At the r2SCAN on r2SCAN+rVV10 geometries level, a surface Ru atom (bonded to 9 Ru, and to O of the adsorbate; 1.1 Å below the adsorbate-free surface's top heavy atom; one of 2 alike) beside adsorbed atomic O on (2×2)-O/Ru(0001) (0.25 ML, hcp hollow) (coverage = 0.99/nm2) (remark: a bond of the surface opens) shows a ground-state Bader charge of Ru of 0.24 e, a final-state partial charge on Ru from Bader analysis, including the charge of the core hole of -0.07 e and an initial-state Ru 3d5/2 CLS range over like atoms (max − min) of 0.06 eV.